First-principles data

Crystal  Case  Method  Remark  Result
clean (110) surface of molybdenum  reaction benzotriazole → C6H5N3* (with its ring open), A = 1.12 nm² per cell  rev-vdW-DF2//r²SCAN+rVV10  not checked against measurements  ΔEr for forming the adsorbed products from the non-interacting reactants -4.50 eV
splitting of Rh(CH2CHCH2)(CO)* into co-products Rh(CO)* and CH2CHCH2* on the (111) face of rhodium  -  r²SCAN+rVV10//rev-vdW-DF2  this method puts whole depositions too far uphill; the slab's lower magnetic state isn't used  reaction energy E_rxn, non-interacting separate adsorbates 0.05 eV
amorphous SiO2 with 4.1 OH/nm²  reaction O-H* + Ru(cymene)(chd) → O-Ru(cymene)(chd·H)* (Ru(cymene)(chd) = (1,3-cyclohexadiene)(p-cymene)ruthenium) at a full inhibitor layer of (dimethylamino)trimethylsilane (bound by SiMe3(NMe2) + H* → SiC3H9* + C2H7N; 2.8 per nm²), less one molecule per cell,, A = 1.45 nm² per cell  r²SCAN+rVV10  not checked against measurements; one patch of a glass that a learned potential made; the slab has a lower form  ΔEr for forming the adsorbed products from the non-interacting reactants -0.15 eV
Si(100)-(2×1):F with one F per dimer atom  etch step (*Si)2(*SiF)Si• + CF3I(g) → (*Si)2(*SiF)SiI + CF3(g) (the dangling bond taking I from CF3I), simulation cell of 1.18 nm²  HSE06-D3(BJ)//r²SCAN+rVV10  not checked against measurements  reaction energy ΔEr (free reactants → free products) -0.71 eV; reaction energy from separated reactants to adsorbed products -0.81 eV; E_des of the gaseous product 0.10 eV
clean (0001) surface of ruthenium  reaction MoO2Cl2 → MoO2Cl* + Cl* at a full inhibitor layer of (dimethylamino)trimethylsilane (bound by SiMe3(NMe2) → SiC5H14N* + ½ H2; 1.9 per nm²), A = 1.57 nm² per cell  rev-vdW-DF2//r²SCAN+rVV10  not checked against measurements; the inhibitors move aside, over an unknown barrier  ΔEr for forming the adsorbed products from the non-interacting reactants -2.53 eV
the reaction CHCHCH* → C2H2* + CH* on Si-terminated PtSi(011) (axes b < a < c)  -  optB88-vdW//rev-vdW-DF2  not checked against measurements; the surface itself rearranges  reaction energy E_rxn, non-interacting separate adsorbates 1.28 eV
CH3CH2OH(ads) → CH3CHOH(ads) + H(ads) on Ir(111) at a F precoverage of 11.6 nm⁻²  in-plane cell area 1.03 nm²  r²SCAN+rVV10//rev-vdW-DF2  not checked against measurements  reaction energy E_rxn, non-interacting separate adsorbates -0.12 eV
clean (110) surface of tungsten  reaction AlMe2(OiPr) → AlMe(OiPr)* + Me* (AlMe2(OiPr) = isopropoxodimethylaluminium) at a full inhibitor layer of acetic acid (bound by AcOH → C2H3O2* + ½ H2; 7.4 per nm²), less one molecule per cell,, A = 1.48 nm² per cell  rev-vdW-DF2//r²SCAN+rVV10  not checked against measurements; the inhibitors move aside, over an unknown barrier  ΔEr for forming the adsorbed products from the non-interacting reactants -0.42 eV
TiCl2* + H* -> TiCl* + HCl* step on the Si-terminated C54-TiSi2(111) slab  -  RPBE//rev-vdW-DF2  this method puts whole depositions too far uphill  reaction energy E_rxn, non-interacting separate adsorbates 0.85 eV
the reaction CH3C(CH2)NH2* → CH2C(CH2)NH2* + H* on Cu(111)  -  optB88-vdW//rev-vdW-DF2  not checked against measurements  reaction energy E_rxn, non-interacting separate adsorbates 0.46 eV
reaction dmap* + N2H4* → Hdmap* + NH2NH* on Ni(111)  Hdmap: 1-dimethylamino-2-propanol, dmap: 1-dimethylamino-2-propoxide  RPBE//rev-vdW-DF2  not checked against measurements  reaction energy E_rxn, non-interacting separate adsorbates 0.07 eV
Cu2O(100) model of the Cu native oxide, with 5.6 bridging OH sites per nm²  reaction Ru(EtCp)(dmpd) → C14H19Ru* + H* (by C-H scission; Ru(EtCp)(dmpd) = (2,4-dimethylpentadienyl)(ethylcyclopentadienyl)ruthenium), A = 1.43 nm² per cell  HSE06-D3(BJ)//r²SCAN+rVV10  not checked against measurements  ΔEr for forming the adsorbed products from the non-interacting reactants 0.03 eV
surface reaction RhCl(PF3)2* → Rh(PF3)2* + Cl* on the Si-terminated MnP-type RhSi(011) surface (axes b < a < c)  -  RPBE//rev-vdW-DF2  this method puts whole depositions too far uphill  reaction energy E_rxn, non-interacting separate adsorbates -0.41 eV
amorphous HfO2 network  reaction Hf-O + H2 → Hf-H + H-O of one molecule with one Hf-O bond, attack at the Hf of one HfO7 unit, on a typical 2.17 Å bond whose leaving O is shared by 4 Hf at 101°, 106° and 130° to it  r²SCAN on r²SCAN+rVV10 geometries  the same calculation in r2SCAN+rVV10 missed its lab check on reaction energies; a learned potential made the glass; other bonds change too; the search is unsure in glasses with a metal; the attacked bond doesn't fully break  E(product) − E(empty glass) − E(free molecule) 2.16 eV